{"compound": "TaW₂C₂", "space_group": "Immm", "method": "PBEsol", "lowest zone-center optical phonon frequency (negative if imaginary) [cm^-1]": 129.8}
{"compound": "Cs2SF4Cl2", "space_group": "I4/m", "method": "evGW0@r²SCAN", "computed lowest direct band-gap energy E_dir [eV]": 5.004}